1. cyclo[CH(CH(CH3)2)CH2CH2CH(CH3)CH2CH2] adsorbed on Ru(0001): detailed balance with unit sticking on optB88-vdW//rev-vdW-DF2 (remark: the same calculation in rev-vdW-DF2 missed its lab check on binding energies) log10 of the desorption rate constant in s⁻¹ at 200 °C 3.6, log10 of the desorption rate constant in s⁻¹ at 300 °C 6.0, log10 of the desorption rate constant in s⁻¹ at 400 °C 7.6
2. product complex in the Ta(SiH$_{3}$)I$_{4}$ + SiH$_{3}$I silylation channel of the gas-phase TaI$_{5}$ + Si$_{2}$H$_{6}$ reaction, singlet spin state: ωB97X-D3(BJ) S − ΣS(free reactants) at 298 K, 1 bar -150.8 J/(mol K), Ta···H separation in the additional bonding contact between the reactants 2.03 angstrom, Mayer bond order (MBO) of the additional Ta–H bond linking the reactants 0.38, I···Si separation in the additional bonding contact between the reactants 3.05 angstrom, Mayer bond order (MBO) of the additional I–Si bond linking the reactants 0.25, overall charge on the first reactant's atoms by Hirshfeld (stockholder) partitioning -0.01 e
3. gaseous AsH2(SiH3), name: (silyl)arsine: PBE0-D3(BJ)//ωB97X-D3(BJ) (remark: not checked against measurements) vertical ionization potential 9.68 eV, IE_ad 8.86 eV
4. Ga1 In1 O4 Zn1 [P2/m, No. 10], nitrogen atom occupying an oxygen lattice site (NO), Ga and Zn ordered in rows, charge +1, spin 1, on the O site with 2 Ga and 2 Zn at a mean 1.99 Å, about Cs symmetry, nucleus: Ga with 4 O at 1.87 to 2.19 Å and 1 N at 1.95 Å, 1.95 Å from the atom with the most spin: HSE06 hybrid DFT (remark: this charge is never the stable one; the isotropic part lacks core polarization) smallest-magnitude principal value of the ⁶⁹Ga hyperfine tensor -83.1 MHz, ⁶⁹Ga A-tensor eigenvalue of intermediate magnitude -85.5 MHz, ⁶⁹Ga A-tensor eigenvalue of largest magnitude -87.5 MHz
5. amorphous Al2O3 with 7.2 OH per nm², reaction C6H6N* + H2O → aniline + OH* at a full inhibitor layer of aniline (bound by aniline + OH* → C6H6N* + H2O; 4.5 per nm²), 1.11 nm² cell: r2SCAN+rVV10 (remark: one patch of a glass that a learned potential made; the slab has a lower form) Bader charge on the reacting Al atom in the transition state 2.56 e, Bader charge on the reacting N atom in the transition state -1.44 e, Bader charge on the reacting O atom in the transition state -1.31 e, Bader charge on the reacting H atom in the transition state 0.58 e
6. bare monoclinic HfO2(001), S atom (in SH; bonded to H, and to Hf of the surface; accepting an H bond from O) of reacted H2S (split into SH (on Hf) and H (on O)), coverage 0.95 per nm²: HSE06 ΔSCF on r2SCAN+rVV10 geometries (remark: its lab check passed, but had no case like this; the surface is metastable, as it has a lower form; other products may be lower) S 2p3/2 BE (vs. E$_{vac}$ of the adsorbate-free surface, one-point calibration to experiment) 167.73 eV
7. substitutional Ru on the Al site at the Σ3 (112)[1$\bar{1}$0] symmetric tilt grain boundary of CsCl-type NiAl, substitutional at the most open Al site, one solute per 0.80 nm²: r2SCAN meta-GGA (remark: not checked against measurements; a lower, rearranged form isn't counted) ΔE$_{seg}$ from a substitutional site in bulk NiAl (negative = attractive) -0.12 eV
8. yttrium-doped wurtzite GaN (16.7% of cation sites), +1% biaxially strained (0001) film, disorder represented by a single Ga$_{40}$Y$_{8}$N$_{48}$ SQS, concerted polarization flip through the flat-layered hexagonal structure: r2SCAN meta-GGA P$_{sp}$ (half the switching charge along c) 115.6 μC cm⁻²
9. CH$_{3}$C(CH$_{3}$)NH* → CH$_{3}$C(CH$_{3}$)N* + H* on the Si-terminated Mo$_{3}$Si(110) surface: rev-vdW-DF2 (remark: not checked against measurements) ΔE$_{r}$ (each adsorbed species calculated separately) 0.02 eV
10. (100)-(2×1) Si$_{0.5}$Ge$_{0.5}$ with one F on each dimer atom, etch step F(g) → F (on the site's own Ge), with none of the surface's bonds parted (the first reaction of F• near the Ge-Ge back bond of (*Ge)2GeF2; once the site has reacted with 1 F2), lateral cell area of 1.22 nm²: rev-vdW-DF2//r2SCAN+rVV10 (remark: not checked against measurements; its electronic state is in doubt; one random arrangement of the alloy) reaction energy from the separated reactants to the product -3.43 eV
11. N on O's site in amorphous In-Zn oxide (In:Zn = 2:1), at an O site originally bonded to In at 2.05 Å, In at 2.10 Å, In at 2.20 Å, In at 2.34 Å: HSE06 hybrid DFT (remark: a learned potential made the glass; not checked against measurements, and a related check on crystals missed; a single hole may be bound too weakly; one site in one model) effective U parameter (correlation energy) -0.37 eV
12. InGaZnO4 (R3m) with Ta on 11.1% of the Ga sites (1.4×10²¹ cm⁻³), crystal with Ga and Zn in separate layers, periodic array of neutral dopants, at the undoped r2SCAN lattice: r2SCAN meta-GGA (remark: not checked against measurements) mean linear strain ε$_{lin}$ if the fixed-cell constraint were released 0.773 %, relative change in lattice parameter c on relaxing the cell 0.509 %, fractional change in lattice spacing normal to c if the supercell were relaxed 0.905 %, solute lattice expansion coefficient (linear strain per solute number density) 5.67 Å³, calculated strain-only band gap change ΔE$_{g}$ on doping -0.083 eV
13. amorphous mixed oxide of indium, gallium and zinc in the atomic proportions 1:3:6, O atom (bonded to 1 Ga and 2 Zn; to 1 Ga and 3 Zn without the defect; 3.75 Å from the defect) at an O vacancy holding two H (charge 0; as two H on metals; the missing O was bonded to 1 Ga and 3 Zn; nearest metals Zn at 2.0 Å, Zn at 2.1 Å, Ga at 2.6 Å, Zn at 2.8 Å and Zn at 3.3 Å): LAK on r2SCAN geometries (remark: such values missed their lab check; a learned potential made the glass) NQCC C_Q for ¹⁷O 4.79 MHz
14. H at an interstitial site in amorphous In-Ga-Zn oxide (In:Ga:Zn = 5:1:6 at. ratio), independent structural model 6 with 162 atoms: DD-PBE0 + transition-state theory with r2SCAN prefactors (remark: a learned potential made the glass; the activation energy is too high, to judge by measurements) common logarithm of the defect's diffusion coefficient in cm² s⁻¹, charge state +1, 100 °C -15.8, common logarithm of the defect's diffusion coefficient in cm² s⁻¹, charge state +1, 200 °C -12.7, common logarithm of the defect's diffusion coefficient in cm² s⁻¹, charge state +1, 300 °C -10.7, common logarithm of the defect's diffusion coefficient in cm² s⁻¹, charge state +1, 400 °C -9.3
15. amorphous mixed oxide of indium, gallium and zinc in the atomic proportions 1:1:2, O atom (bonded to 2 In and 2 Zn; 2.55 Å from the defect) at interstitial H (charge -1; as a hydroxyl; nearest metals Zn at 2.3 Å, Zn at 2.5 Å, Zn at 2.6 Å, In at 2.9 Å and Zn at 2.9 Å): r2SCAN meta-GGA (remark: not checked against measurements; a learned potential made the glass; it may ionize in a larger cell; metals trap two of the electrons, and in HSE06 such forms are almost never as stable as charge +1; includes a lasting rearrangement of the glass; without the cell's charged background, about 0.2 eV higher per unit of positive charge; with the core hole its sign may differ) initial-state ΔBE(O 1s) vs. the O mean in the defect-free film -0.18 eV, O 1s binding energy shift in the initial-state approximation, relative to the same atom without the defect 0.14 eV
16. CH$_{3}$CN adsorbed on the Ni/Si termination of NiSi(111): optB88-vdW//rev-vdW-DF2 (remark: the same calculation in rev-vdW-DF2 missed its lab check on binding energies) Gibbs adsorption energy within the harmonic approximation at 200 °C and 10 Pa -0.48 eV, Gibbs adsorption energy within the harmonic approximation at 300 °C and 10 Pa -0.21 eV, Gibbs adsorption energy within the harmonic approximation at 400 °C and 10 Pa 0.07 eV
17. V_Os on OsAl(100) (CsCl prototype, Al termination), most stable bulk-truncated termination: DFT (PBEsol) (remark: the same calculation in r2SCAN missed its lab check on pure metals' adatoms) activation energy for migration 2.63 eV, Arrhenius activation energy for diffusion (formation + migration), stoichiometric material at 300 °C 3.64 eV
18. aqueous conversion of [In(HP2O7)(OH)(H2O)3]⁻ (octahedral, singlet, ligand bound by 2 phosphoryl O, protonated at phosphoryl O) to [In(H2P2O7)(OH)2(H2O)2]⁻ (octahedral, singlet, ligand bound by 2 phosphoryl O, protonated at phosphoryl O ×2), balanced by liquid water; ligand, in any protonation state: pyrophosphate: ωB97M-V/SMD//B3LYP-D4 with no outer waters (remark: not checked against measurements) standard Gibbs energy change at 25 °C 2.0 kJ/mol
19. gas-phase dissociative ionization e⁻ + SnMe(CF3) → Sn(CF3) + CH3⁺ + 2 e⁻: ωB97M-V//ωB97X-D3(BJ) (remark: not checked against measurements) thermochemical threshold at 0 K 12.16 eV
20. CH$_{2}$CH$_{2}$CH$_{2}$CHCHCH ring adsorbed on W(110): r2SCAN+rVV10//rev-vdW-DF2 (remark: the same calculation in rev-vdW-DF2 missed its lab check) ΔE$_{form}$ (ref. CH$_{4}$(g) and H$_{2}$(g)) 3.95 eV
21. scandium-doped TiO$_{2}$ anatase (2 Sc in place of titanium and 1 vacant oxygen site in 12 formula units), minimum-energy configuration among those examined, symmetry P1, at zero applied stress: DFT (PBEsol) (remark: not checked against measurements) lowest zone-center optical phonon frequency of the 35-atom cell without LO-TO splitting 81 cm-1, frequency of the highest zone-center optical mode (35 atoms per cell, no LO/TO splitting) 885 cm-1
22. Al2 Mg1 [I4$_{1}$/amd, No. 141], r2SCAN lattice parameters and atomic positions: LAK average Fermi velocity 12.3 ×10⁵ m/s
23. P2* -> 2 P* on Si-terminated CoSi$_{2}$(111): harmonic transition-state theory on RPBE//rev-vdW-DF2 (remark: the saddle has no imaginary mode on a rigid slab) log10 of the forward rate coefficient in s⁻¹ at 200 °C 8.6, log10 of the forward rate coefficient in s⁻¹ at 300 °C 9.3, log10 of the forward rate coefficient in s⁻¹ at 400 °C 9.8, log₁₀(k_−1/s⁻¹), reverse step, per site with θ = 1 for each reacting adsorbate, T = 300 °C 11.6
24. second transition state in the aqueous cleavage of the Si-O bond of Si(OSiH3)(OH)2-OSiH3 (a cluster model of SiO2) by water (helped by F⁻), 3 further explicit waters, etchant at 1 mol/L, associative path; at this point: H transfer: ωB97M-V/SMD//B3LYP-D4 bond order (Wiberg) of the Si–O linkage to the departing fragment 0.63, IAO atomic charge at the Si centre 1.86 e, net atomic charge of the leaving O from IAO population analysis -1.01 e
25. gas-phase reaction SiH3(NEt2) + H2O → SiH3(OH) + HNEt2: ωB97M(2)//PBE0-D3(BJ) (remark: not checked against measurements) enthalpy change of the reaction at 298 K -41.2 kJ/mol
26. Ir(acac)(CO) adsorbed on Si-terminated IrSi(011) (axes b < a < c), acac: acetylacetonate: rev-vdW-DF2 shortest adsorbate-to-substrate Ir–Si bond distance 2.38 angstrom, minimum Ir(ads)-Ir(surf) bond distance 2.72 angstrom, shortest adsorbate-to-substrate C–Ir bond distance 2.26 angstrom, shortest adsorbate-to-substrate C–Si bond distance 2.42 angstrom, shortest adsorbate-to-substrate O–Si bond distance 1.68 angstrom, longest carbon-carbon bond length in the adsorbate 1.53 angstrom
27. a-SiO$_{2}$ with 4.1 OH/nm², reaction O-H* + O-AlCl2* → (O)2AlCl* + HCl (later ligand exchange; following O-H* + AlCl3 → O-AlCl2* + HCl; the grafted Al is bonded to one O and one OH of the surface), 1.45 nm² slab cell: transition-state theory on ωB97M-V//r2SCAN+rVV10 with a CCSD(T) cluster correction (remark: r2SCAN+rVV10 missed its lab check on barriers; one patch of a glass that a learned potential made; the products lie above the transition state) log₁₀ of the first-order rate constant for barrier crossing at 100 °C, in s⁻¹ -3.6, log₁₀ of the first-order rate constant for barrier crossing at 200 °C, in s⁻¹ 0.0, log₁₀ of the first-order rate constant for barrier crossing at 300 °C, in s⁻¹ 2.3, log₁₀ of the first-order rate constant for barrier crossing at 400 °C, in s⁻¹ 4.0
28. C1 N4 Si2 [Aea2, No. 41], aluminum in an interstitial position ($\mathrm{Al_{i}}$): G0W0 from r2SCAN + r2SCAN relaxation energies (remark: a lower state may be missing; a charge may not be stable; an unsure finite-size correction; the carriers may be the host's own; the host's gap may be too narrow; not converged with the cell's size; not checked against measurements) transition level ε(3−/4−) measured from the VBM 6.45 eV
29. NF$_{3}$ on the unhydroxylated, clean rutile TiO$_{2}$(110) slab, non-dissociative adsorption, θ = 0.87 nm⁻²: r2SCAN+rVV10 shortest N(adsorbate)-Ti(surface) bond length 2.55 angstrom, largest change in F–N bond distance upon adsorption -0.018 angstrom
30. the gas-phase reaction Ca(NH2)2 → Ca(NH2) + NH2: r2SCAN-D4//PBE0-D3(BJ) (remark: not checked against measurements) bond dissociation enthalpy, ΔH_298 307.5 kJ/mol
31. reaction Al(NCO)(g) → Al(g) + NCO(g): CCSD(T)//ωB97X-D3(BJ) (remark: not checked against measurements) 0 K bond dissociation energy 5.29 eV
32. an isolated pair of neutral H and Xe atoms, lowest electronic state found, relative to the separate atoms: scalar-relativistic MP2 (remark: not checked against measurements) interatomic potential at 0.25 Å 720.5 eV, interatomic potential at 0.3 Å 486.3 eV, interatomic potential at 0.35 Å 339.0 eV, interatomic potential at 0.4 Å 244.4 eV, interatomic potential at 0.45 Å 181.9 eV, interatomic potential at 0.5 Å 139.0 eV